First-principles data

r2SCAN run on Hf₂S [P3̄m1, no. 164], W replacing Hf, on 1 of 18 sublattice sites finished: substitution energy E_sub = 2.89 eV
r2SCAN run on CaCoNiGe2 [I-4m2], (100) surface, 5.9 Å film (remark: doubtful) finished: WF = 3.99 eV
rVV10 run on Ti₂Mo₂S₅Te₃ [P3m1, no. 156], neutral Te vacancy defect (site 3 of 3), 36-atom supercell, referenced to the pure elements finished: energy of formation = 2.07 eV
EAM (force field) run on Ni₄Au₂Ag₃ [C2/m, no. 12] finished: volume = 14.6 Å3/atom